DFT results

Formula	Symmetry	Case	Method	Remark	Total spin moment per cell [Bohr magnetons]	Maximum spin magnetic moment on a single atom [Bohr magnetons]
Ba$_7$F$_{12}$Cl$_2$	P$\bar{6}$	Se replacing Cl (Se$_{Cl}$) (18-fold site), 1 in 4	r²SCAN+D4	-	1	0.819
Al$_4$Ga$_3$BN$_8$	Cm	neutral interstitial B (B$_{i}$), 48-atom cell	LDA	-	1	0.611
Hf4ZrS10	P-3m1	Ta substituting for Hf (site 2 of 2), 1 in 12	DD-r²SCANH	doubtful	0.500	0.216
pyrite-type SiN$_2$	-	As replacing Si (As$_{Si}$), 1 in 8	vdW-DF-cx	doubtful: the moment doesn't fit the electron count, so bands are partly filled on this k-mesh	0.756	0.153
VCa$_2$N$_3$	Cmc2$_1$	neutral interstitial vanadium, 36-atom cell	BEEF-vdW	-	1	0.530
Ni$_5$Ba$_6$O$_{15}$	R32	Fe replacing Ni (Fe$_{Ni}$) (site 3 of 3), 1 in 5	PBEsol+U	-	6	3.757
SnHfS$_4$	-	P replacing S (P$_{S}$) (next to 1 Hf and 2 Sn) in a sheet, 12.5% P	LAK	-	1	0.365
Y6ScInN8	P2/m	Si substituting for N (site 3 of 4), 1 in 16	GGA-PBEsol	-	1	0.203